monoclinic InIrO4 (P2_1/c), (001) slab, 13.1 Å thin film by TASK => work function 5.52 eV
hexagonal Ni3W (P6_3/mmc) by r2SCAN => lattice constant a 5.040 Å, lattice constant c 4.239 Å, density 12.82 g/cm³, mean distance to the nearest neighbour 2.513 Å, shortest distance between two atoms 2.510 Å